First-principles data

Calculations on a pair made of an indium vacancy and substitutional gallium on the indium site in cubic In2O3 (on the In site with 6 O neighbours at a mean 2.19 Å and the In site with 6 O neighbours at a mean 2.19 Å, net spin 1 μB at charge 0 and 0 μB at charge -1) with DD-r²SCAN (remark: the host also self-traps holes; from an extrapolated curve; such barriers missed their lab check, and real ones can be far lower) yield a classical hole capture barrier at charge -1 from the configuration coordinate diagram of 0.29 eV. With DFT (r2SCAN), we obtain for La on Hf's site in HfZrO4 (Pc) (net spin 2 μB at charge +1 and 1 μB at charge 0) (remark: the same atoms are lower as another defect; the host also self-traps holes; from an extrapolated curve; such barriers missed their lab check, and real ones can be far lower) a classical hole capture barrier at charge 0 from the configuration coordinate diagram of 0.17 eV and a Marcus hole-capture barrier, q = 0 of 0.18 eV. With DFT (r2SCAN), we obtain for Mn on Ga's site next to a vacancy of Ga in wurtzite GaN (P63mc) (net spin 1 μB at charge +2 and 2 μB at charge +1) (remark: the spin is unsure; may be a broken-symmetry spin state; the carrier changes its orbital on the way; the carrier's state changes on the way, so the curve is extrapolated; from an extrapolated curve; such barriers missed their lab check, and real ones can be far lower) a classical barrier to electron trapping by the defect in charge state +2, from configuration-coordinate curves of 2.31 eV. With HISS, we obtain for a pair made of interstitial hydrogen and substitutional zinc on the gallium site in β-Ga2O3 (on the Ga site with 4 O neighbours at a mean 1.84 Å, net spin 1 μB at charge +1 and 0 μB at charge 0) (remark: such barriers missed their lab check, and real ones can be far lower) a classical barrier to electron trapping by the defect in charge state +1, from configuration-coordinate curves of 1.07 eV and a Marcus barrier for electron capture in charge state +1 of 1.40 eV. Calculations on Ga on Si's site next to vanadium (V, which isn't a vacancy) on Si's site in 4H-SiC (P63mc) (on the hexagonal site of Si and the quasi-cubic site of Si, net spin 0 μB at charge 0 and 1 μB at charge -1) with DFT (r2SCAN) (remark: such barriers missed their lab check, and real ones can be far lower) yield a classical barrier to electron trapping by the defect in charge state 0, from configuration-coordinate curves of 0.57 eV, a Marcus barrier for electron capture in charge state 0 of 0.56 eV, a classical hole capture barrier at charge -1 from the configuration coordinate diagram of 1.14 eV and a Marcus hole-capture barrier, q = -1 of 1.02 eV. Calculations on C on O's site next to La on Hf's site in monoclinic HfO2 (P21/c) (on the O site with 4 Hf neighbours at a mean 2.20 Å, net spin 0 μB at charge -1 and 1 μB at charge -2, in a metastable form at charge -2) with DFT (r2SCAN) (remark: a lower electronic state was found; such barriers missed their lab check, and real ones can be far lower) yield a classical barrier to electron trapping by the defect in charge state -1, from configuration-coordinate curves of 0.15 eV. With DD-r²SCAN, we obtain for substitutional nitrogen on the oxygen site in monoclinic ZrO2 (P21/c) (on the O site with 3 Zr neighbours at a mean 2.09 Å, net spin 0 μB at charge +1 and 1 μB at charge 0) (remark: one charge is never the lowest (negative U); a lower electronic state was found; one vibration describes it poorly; the host also self-traps holes; such barriers missed their lab check, and real ones can be far lower) a classical hole capture barrier at charge 0 from the configuration coordinate diagram of 0.06 eV.